Computed values

the wet-etch reaction in which aqueous F⁻ breaks the Si-H bond of a SiH(GeH3)(OH)-H cluster modeling SiGe (3 extra explicit H2O, [etchant] = 1 M, associative pathway) was studied in ωB97M-V/SMD//B3LYP-D4 (remark: this method missed its lab check), where its relative electronic energy of the pre-reactive complex (separated reactants set to zero) equals -45.7 kJ/mol, its electronic energy change from the separated reactants to the first intermediate (adduct) equals -41.3 kJ/mol, its E_elec rel. to isolated reactants (2nd intermediate, bond broken, new group on centre) equals 23.1 kJ/mol, its relative electronic energy of TS3 (transfer of 2 H, separated reactants = 0) equals 34.0 kJ/mol and its ΔE_el(separated reactants → product complex) equals -85.9 kJ/mol.

Within ωB97M-V/SMD//B3LYP-D4, the aqueous cleavage of the Sc-N bond of ScCl2(H2O)-NHSc(OH)2(H2O) (a cluster model of ScN) by H2O2 (keeping its O-O bond) (explicit solvation by 3 further H2O, 1 mol dm⁻³ etchant, mechanism in which the metal first coordinates the new ligand) (remark: this method missed its lab check; includes the metal's uptake of water; the metal may hold too few waters; forms with a further bridge, which can be much lower, were left out) is found to have a relative electronic energy of the pre-reactive complex (separated reactants set to zero) of -165.3 kJ/mol, a ΔE_elec of TS1 (Sc-O formation) vs. separated reactants of -153.7 kJ/mol, a ΔE_elec(separated reactants → IM1, bond unbroken, new metal-bound group other than H2O) of -171.1 kJ/mol, a ΔE_elec of the H-transfer transition state TS2 vs. separated reactants of -168.9 kJ/mol, a relative electronic energy of intermediate 2 with the bond uncleaved and a new ligand other than water at the metal center (separated reactants = 0) of -189.0 kJ/mol and a ΔE_el(separated reactants → product complex) of -240.8 kJ/mol.

Within ωB97M-V/SMD//B3LYP-D4, the HF2⁻ etching of the Si-H bond of the SiH2(CH3)-H cluster (model for H-rich SiC or SiCO) in water (3 extra explicit H2O, [etchant] = 1 M, associative pathway) (remark: this method missed its lab check) is found to have a relative electronic energy of the pre-reactive complex (separated reactants set to zero) of -14.5 kJ/mol, a ΔE_elec of TS1 (Si-F formation) vs. separated reactants of 30.3 kJ/mol, a ΔE_el(separated reactants → intermediate adduct) of 21.7 kJ/mol, an electronic energy change from the separated reactants to the second transition state, in which the Si–H bond is cleaved and H is transferred of 29.8 kJ/mol and a ΔE_el(separated reactants → product complex) of -92.3 kJ/mol.

the aqueous cleavage of the Si-N bond of SiCl(OH)2-NHSiH3 (a cluster model of nitride with leftover Cl) by HF2⁻ with NH4⁺ (associative reaction path, 1 M etchant as a preformed complex, 3 added explicit waters) was studied in ωB97M-V/SMD//B3LYP-D4 (remark: this method missed its lab check), where its relative electronic energy of the pre-reactive complex (separated reactants set to zero) equals -47.2 kJ/mol, its E_el(TS1) − E_el(separated reactants) for Si–F bond formation with H transfer equals -28.6 kJ/mol, its electronic energy change from the separated reactants to the first intermediate (adduct) equals -67.9 kJ/mol, its ΔE_elec of transition state TS2 (2-fold H transfer) vs. separated reactants equals -52.2 kJ/mol, its electronic energy ΔE of intermediate 2 (adduct) referenced to the free reactants equals -86.8 kJ/mol and its ΔE_el of the Si–N bond-breaking transition state TS3 vs. separated reactants equals -72.4 kJ/mol.